Ba-Sr-Ca compound BaSr2Ca3 in P4/mmm, -2% biaxial strain parallel to (100) / DFT (r2SCAN) / unit cell dimension c 13.29 Å / density 2.345 g cm⁻³ / mean nearest-neighbour distance 4.036 Å / minimum first-shell distance around Sr 4.014 Å / first-shell Sr bond distance (max.) 4.946 Å / strain perpendicular to the (100) plane 3.987 %
cotunnite HfO2 in Pnma, +3% biaxial strain in the (001) plane / DFT (PBEsol) / elastic strain energy 21.85 meV/atom / average in-plane stress (tensile positive) 11.54 GPa